{"compound": "Fe2NiIrGe8", "space_group": "Immm", "method": "DFT-r2SCAN", "total magnetic moment per atom [Bohr magnetons per atom]": 0.14}
{"compound": "ScMnGe", "space_group": "P-62m", "method": "PBEsol+SOC", "total magnetic moment per atom [Bohr magnetons per atom]": 0.88}